Calculated properties

We ran rev-vdW-DF2 on the band of the Si-H stretch of SiH bonded to C and two Si (one mode per cell) at the reacting site after the step Si2H6(g) → Si2H5* + H* (at the two atoms of one dimer (bare Si and bare C)) on bare silicon (001) surface with a 2×1 reconstruction (2.4 nm² surface cell) (remark: the product may have lower forms) and found that its mean length of the bonds involved in the stretch is 1.505 Å. We ran rev-vdW-DF2 on the band of the antisymmetric Si-C stretch of CH3 bonded to Si (mixed with the rock of CH3 bonded to Si; motion of the slab's own bonds; the lower in wavenumber of 2 such; one mode per cell) at the reacting site after the step N-H* + SiMe3(NMe2) → N-SiMe3* + HNMe2 on α-cristobalite SiO2(101) with 4.9 NH2 per nm² (1.6 nm² cell) (remark: one of several forms of this termination; the product may have lower forms) and found that its mean length of the bonds involved in the stretch is 1.882 Å.